First-principles data

According to r2SCAN meta-GGA, Os₃CoLaB₄ (P2) has a volume of 12 Å3/atom.
At the r2SCAN meta-GGA level, LiNi8 (I4/mmm) shows a magnetization M of 0.6 μB/atom.